| Formula | Case | Method | Remark | Result |
|---|---|---|---|---|
| amorphous SiO2 surface with an OH density of 4.1 nm⁻² | reaction O-H* + Ru(EtCp)2 → O-Ru(EtCp)* + EtCpH (Ru(EtCp)2 = bis(ethylcyclopentadienyl)ruthenium) at a full inhibitor layer of 1,2,4-triazole (bound by triazole + OH* → C2H2N3* + H2O; 3.4 per nm²), less one molecule per cell,, supercell area 1.45 nm², p_gas = 10 Pa | transition-state theory on r²SCAN+rVV10 | not checked against measurements; one patch of a glass that a learned potential made; the slab has a lower form; with estimated vibrations | decadic logarithm of the rate constant for release of the gaseous product from the surface in s⁻¹ at 250 °C 6.4; log10 γ (γ = reaction probability per collision) at 250 °C -20.6 |
| silicon (100) surface, 2×1 dimer reconstruction, with one hydrogen atom on each dimer atom | reaction Mo(MeCp)(CO)2(NO) → Mo(MeCp)(CO)(NO)* + CO (Mo(MeCp)(CO)2(NO) = dicarbonyl(methylcyclopentadienyl)(nitrosyl)molybdenum), supercell area 1.18 nm², p_gas = 10 Pa | transition-state theory on optB88-vdW//r²SCAN+rVV10 | not checked against measurements | decadic logarithm of the rate constant for release of the gaseous product from the surface in s⁻¹ at 250 °C 12.9 |
| amorphous HfO2 surface with an OH density of 6.7 nm⁻² | reaction C4H10N* + H* → BuNH2 at a full inhibitor layer of butylamine (bound by BuNH2 + OH* → C4H10N* + H2O; 4.2 per nm²), A = 1.19 nm² per cell | transition-state theory on r²SCAN+rVV10 | this method missed its lab check on layers' densities and losses; one patch of a glass that a learned potential made | decadic logarithm of the rate constant for release of the gaseous product from the surface in s⁻¹ at 250 °C 10.3 |
| NH2/OH/NH-terminated amorphous Si2N2O (1.7, 3.4 and 3.4 groups/nm², respectively) | reaction O-H* + GeH4 → O-GeH3* + H2, supercell area 1.18 nm², p_gas = 10 Pa | transition-state theory on HSE06-D3(BJ)//r²SCAN+rVV10 | not checked against measurements; its edge-sharing tetrahedra may be unusually reactive; one patch of a glass that a learned potential made; the slab has a lower form | decadic logarithm of the rate constant for release of the gaseous product from the surface in s⁻¹ at 250 °C 12.1 |
| germanium (100) surface, 2×1 dimer reconstruction, with one hydrogen atom on each dimer atom | reaction Ge-H* + BuSH → Ge-SBu* + H2 (BuSH = butanethiol), supercell area 1.28 nm², p_gas = 10 Pa | transition-state theory on ωB97M-V//r²SCAN+rVV10 | not checked against measurements | decadic logarithm of the rate constant for release of the gaseous product from the surface in s⁻¹ at 250 °C 12.7 |
| bare W(110) | reaction C2H3O2* + H2 → AcOH + H* at a full inhibitor layer of acetic acid (bound by AcOH → C2H3O2* + ½ H2; 7.4 per nm²), 1.48 nm² cell, gas at 10 Pa | transition-state theory on r²SCAN+rVV10 | this method missed its lab check on layers' densities and losses | decadic logarithm of the rate constant for release of the gaseous product from the surface in s⁻¹ at 250 °C 10.5; log10 γ (γ = reaction probability per collision) at 250 °C -18.4 |
| amorphous Al2O3 surface with an OH density of 7.2 nm⁻² | reaction C2H5S2* + H* → ethanedithiol at a full inhibitor layer of 1,2-ethanedithiol (bound by ethanedithiol + OH* → C2H5S2* + H2O; 2.7 per nm²), A = 1.11 nm² per cell | transition-state theory on r²SCAN+rVV10 | this method missed its lab check on layers' densities and losses; one patch of a glass that a learned potential made; the reference surface relaxed to a lower form; the slab has a lower form | decadic logarithm of the rate constant for release of the gaseous product from the surface in s⁻¹ at 250 °C 8.0 |
| bare (111) face of copper | reaction C2H5* → C2H4 + H* at a full inhibitor layer of iodoethane (bound by EtI → C2H5* + I*; 2.7 per nm²), A = 1.48 nm² per cell | transition-state theory on r²SCAN+rVV10 | this method missed its lab check on layers' densities and losses | decadic logarithm of the rate constant for release of the gaseous product from the surface in s⁻¹ at 250 °C 12.5 |
| wurtzite CoO(0001) with 5.7 bridging OH per nm² (a model of cobalt's native oxide) | reaction Ru(dmbd)(CO)3 → Ru(dmbd)(CO)2* + CO (Ru(dmbd)(CO)3 = tricarbonyl(2,3-dimethylbutadiene)ruthenium), 1.40 nm² cell, gas at 10 Pa | transition-state theory on optB88-vdW//r²SCAN+rVV10 | not checked against measurements; this method nearly closes the oxide's gap | decadic logarithm of the rate constant for release of the gaseous product from the surface in s⁻¹ at 250 °C 12.4 |
| β-Si3N4(0001) with 6.0 OH and 6.0 NH per nm², carrying the product of Mo(CO)6 → Mo(CO)5* + CO | reaction Mo(CO)5* + H2 → Mo(CO)5(H2) (which leaves the surface), supercell area 1.50 nm², p_gas = 10 Pa | transition-state theory on ωB97M-V//r²SCAN+rVV10 | not checked against measurements; the slab has a lower form | decadic logarithm of the rate constant for release of the gaseous product from the surface in s⁻¹ at 250 °C 12.9 |
| Si0.5Ge0.5(100), with OH on each dimer's Si and H on its Ge, on alternate sides of the row | reaction O-H* + SiMe3(NMe2) → O-SiMe3* + HNMe2 (SiMe3(NMe2) = (dimethylamino)trimethylsilane), supercell area 1.22 nm², p_gas = 10 Pa | transition-state theory on optB88-vdW//r²SCAN+rVV10 | not checked against measurements; one random arrangement of the alloy | decadic logarithm of the rate constant for release of the gaseous product from the surface in s⁻¹ at 250 °C 12.9 |
| AlN(0001), with NH2 on three in four of the top Al atoms and NH3 on the rest | reaction N-H* + HfI4 → N-HfI3* + HI, 1.00 nm² cell, gas at 10 Pa | transition-state theory on HSE06-D3(BJ)//r²SCAN+rVV10 | not checked against measurements; the adsorbed by-product has given its proton to another atom; the polar slab has an unscreened field | decadic logarithm of the rate constant for release of the gaseous product from the surface in s⁻¹ at 250 °C 11.9 |
| amorphous WO3 with 4.1 × 10¹⁴ OH/cm² (model of W native oxide) | reaction O-H* + MoOCl4 → O-MoOCl3* + HCl, supercell area 1.46 nm², p_gas = 10 Pa | transition-state theory on HSE06-D3(BJ)//r²SCAN+rVV10 | not checked against measurements; one patch of a glass that a learned potential made | decadic logarithm of the rate constant for release of the gaseous product from the surface in s⁻¹ at 250 °C 13.0 |
| bare (0001) face of ruthenium | reaction C2H5O* → C2H4O + H* at a full inhibitor layer of ethanol (bound by EtOH → C2H5O* + ½ H2; 5.7 per nm²), A = 1.57 nm² per cell | transition-state theory on r²SCAN+rVV10 | this method missed its lab check on layers' densities and losses | decadic logarithm of the rate constant for release of the gaseous product from the surface in s⁻¹ at 250 °C 6.1 |
| Cu2O(100) with 5.6 bridging OH per nm² (a model of copper's native oxide) | reaction Ru(EtCp)2 → C14H17Ru* + H* (by C-H scission, and then H2O leaves to the gas; Ru(EtCp)2 = bis(ethylcyclopentadienyl)ruthenium) at a full inhibitor layer of acetic acid (bound by AcOH + OH* → C2H3O2* + H2O; 5.6 per nm²), less one molecule per cell,, 1.43 nm² cell, gas at 10 Pa | transition-state theory on r²SCAN+rVV10 | not checked against measurements; with estimated vibrations | decadic logarithm of the rate constant for release of the gaseous product from the surface in s⁻¹ at 250 °C 8.5; log10 γ (γ = reaction probability per collision) at 250 °C -13.4 |
| hydroxylated monoclinic ZrO2(-111), with 4.5 bridging OH per nm² | reaction [C4H10O3P]H* + Ru(EtCp)2 → [C4H10O3P]Ru(EtCp)* + EtCpH (Ru(EtCp)2 = bis(ethylcyclopentadienyl)ruthenium) at a full inhibitor layer of butylphosphonic acid (bound by BuPO3H2 + OH* → PC4H10O3* + H2O; 4.5 per nm²), 1.33 nm² cell, gas at 10 Pa | transition-state theory on r²SCAN+rVV10 | not checked against measurements; the reference layer relaxed to a lower form; with estimated vibrations | decadic logarithm of the rate constant for release of the gaseous product from the surface in s⁻¹ at 250 °C 6.7; log10 γ (γ = reaction probability per collision) at 250 °C -27.5 |